Compound; System; Theory; Remark; Result
Be-doped GaAlAs2 (P-4m2, 3.12% of Ga sites substituted, 3.4×10²⁰ cm⁻³); periodically doped ordered alloy, neutral impurities, r2SCAN cell parameters from before doping, excluding SOC; LAK on r2SCAN geometries; not checked against measurements; VBM position above EF in the charged, jellium-compensated undoped cell with the same hole count 0.120 eV
hydroxylated (111) surface of bixbyite Y2O3 with a bridging OH density of 3.1 nm⁻²; band of the O-H stretch of OH bonded to three Y (2 modes per cell) at the reacting site before the step O-H* + MoO2Cl2 → O-MoO2Cl* + HCl, in-plane cell area of 1.9 nm²; rev-vdW-DF2; -; avg. bond length (stretching bonds) 0.972 Å